DFT results

With r²SCAN, we obtain for ordered AlAs0.4P0.4Sb0.2 in Imm2 a directionally averaged hole effective mass (harmonic mean) of 0.352 m0, an arithmetic mean of the Voigt and Reuss shear moduli of 44.71 GPa, a modulus of elasticity (Hill average) of 112.3 GPa, an enthalpy of mixing ΔH_mix from the Imm2 end members Al5As4Sb and Al5P4Sb of 2.961 meV atom⁻¹, an isotropic Poisson ratio (VRH) of 0.255 and a Vickers hardness predicted by an empirical model of 6.751 GPa.

With r²SCAN, we obtain for FrRuF6 in R-3m (remark: doubtful) a directionally averaged hole effective mass (harmonic mean) of 8.408 m0.

Calculations on PbSbO2I in P2_1/m with r²SCAN (remark: doubtful) yield a directionally averaged hole effective mass (harmonic mean) of 1.202 m0.

With LMBJ, we obtain for ordered Mg0.5Hg0.5Te0.5Se0.5 in Pm a directionally averaged hole effective mass (harmonic mean) of 0.552 m0.

Calculations on BaAu2SnSe3S in P1 with mBJ yield a directionally averaged hole effective mass (harmonic mean) of 0.694 m0.

With HSE, we obtain for SrHN in I4mm (remark: doubtful) a directionally averaged hole effective mass (harmonic mean) of 0.844 m0.

With BLYP, we obtain for RbMnCl3 (rubidium manganese trichloride) in P4/mbm (remark: not the ground state; doubtful) a directionally averaged hole effective mass (harmonic mean) of 0.762 m0.

With revTPSS, we obtain for KRb2Ag3O6 in P2/m a directionally averaged hole effective mass (harmonic mean) of 1.659 m0.

With GGA-PBEsol, we obtain for BeZn2SSe2 in Imm2 a directionally averaged hole effective mass (harmonic mean) of 0.328 m0, an arithmetic mean of the Voigt and Reuss shear moduli of 36.59 GPa, a modulus of elasticity (Hill average) of 94.32 GPa, an isotropic Poisson ratio (VRH) of 0.289 and a longitudinal acoustic velocity (polycrystalline average) of 5.124 km s⁻¹.

Calculations on ordered Mg0.5Cd0.5ZnSiO4 in Pm with GGA-PBEsol yield a directionally averaged hole effective mass (harmonic mean) of 1.812 m0, an arithmetic mean of the Voigt and Reuss shear moduli of 74.76 GPa, a modulus of elasticity (Hill average) of 198.0 GPa, a highest phonon frequency at q = 0 for the cell used in the calculation of 793.4 1/cm, an enthalpy of mixing ΔH_mix from the P2/m end members CdZnSiO4 and MgZnSiO4 of 7.244 meV atom⁻¹ and an isotropic Poisson ratio (VRH) of 0.324.

With LAK, we obtain for a sheet of Sn3S4Se2 in R3 (3 layers) a directionally averaged hole effective mass (harmonic mean) of 0.572 m0.

With r²SCAN, we obtain for Zr5GeN8 in I-4 a directionally averaged hole effective mass (harmonic mean) of 1.335 m0.

Calculations on ordered AlP0.2As0.2Sb0.6 in Imm2 with SG4 yield a directionally averaged hole effective mass (harmonic mean) of 0.210 m0.

With r²SCAN, we obtain for Sb4SiS8 in F-43m a directionally averaged hole effective mass (harmonic mean) of 0.657 m0 and a median energy of optical excitations of 4.011 eV.

Calculations on BaAuSbTe3 in P2_1/m with r²SCAN yield a directionally averaged hole effective mass (harmonic mean) of 0.855 m0.

Calculations on MgPb7Se4S4 in Cm with GGA-PBEsol yield a directionally averaged hole effective mass (harmonic mean) of 0.249 m0 and an enthalpy of mixing ΔH_mix from the C2/m end members MgPb7Se8 and MgPb7S8 of 7.834 meV atom⁻¹.